Computed values

[PET-OMat-S (machine-learned potential)] ordered BeCd0.5Hg0.5Se2 (I-4, #82): enthalpy of formation = -0.58 eV per atom
[DFT-LDA] Ba2ScHfO6 (Fm-3m): calculated energy gap = 0.00 eV
[r2SCAN meta-GGA] CsBeAs (P-6m2, #187) (remark: doubtful): directional harmonic mean hole mass ⟨1/m_h*⟩⁻¹ = 0.374 m0
[WC] PbSn3Te3Se (Amm2) (remark: doubtful: it includes the strain energy of another functional's geometry): enthalpy of formation = -0.33 eV per atom
[mBEEF] Mg2ZnSTe2 (Imm2, #44): directional harmonic mean hole mass ⟨1/m_h*⟩⁻¹ = 0.461 m0
[r2SCAN meta-GGA] FrPb2F5 (I4/mmm): lowest q = 0 optical phonon frequency ν_opt (minus sign if imaginary) = 50.86 cm⁻¹, direction-averaged optical dielectric constant = 3.170, zero-frequency electronic refractive index (directional average) = 1.780, extraordinary minus ordinary refractive index = -0.088
[revTPSS] MgFePt2 (P4/mmm), +1% biaxial strain in the (001) plane, other dimensions held: magnetic moment per atom = 0.90 μ_B/atom
[r2SCAN meta-GGA] lead(IV) sulfide (PbS2) (I4/mcm, #140), uniaxial [100] strain of +1.2%: ΔE vs. the undeformed cell = 0.388 meV/atom, uniaxial stress σ (positive in tension) = 0.436 GPa
[DFT (PBEsol)] Cu3GaS4 (I-42m, #121): incompressibility = 92 GPa
[HSE06 hybrid DFT] Ta2NbPt3Al6 (Cmmm, #65): calculated energy gap = 0.00 eV
[AM05] MnIr4 (I4/m) (remark: not the ground state): density of states within about 0.4 eV of the Fermi energy = 0.999 states/eV per atom, spin polarization near the Fermi level = 19.23 %, largest single-site spin moment (m_max) = 2.785 Bohr magnetons
[r2SCAN meta-GGA] ZrMnCoGe (F-43m, #216), ε_biax = +1.5% in the (001) plane: lowest q = 0 optical phonon frequency ν_opt (minus sign if imaginary) = 184.4 cm⁻¹